Calculated properties

Formula; Space group; System; Theory; Remark; Result; observed
ordered Al0.75Ga0.25Te0.5Se0.5; C2, #5; -; GGA-PBEsol; -; density of states within about 0.4 eV of the Fermi level 0.110 states/eV per atom; -
ordered Hf0.5Zr0.5S1.5Te0.5; Cm, #8; -; LDA; doubtful; density of states within about 0.2 eV of the Fermi level 0.117 states/eV per atom; -
Ti3MoAl8; Imm2; neutral Al vacancy (site 4 of 8), 24-atom cell, from the pure elements; LDA; doubtful: it includes the strain energy of another functional's geometry; formation energy 2.4 eV; -
(100)-oriented monoclinic ZrO2 surface; -; film thickness 10.1 Å; revPBE; -; electron affinity 3.4 eV; ZrO2 (phase not stated): electron affinity = 2.4 eV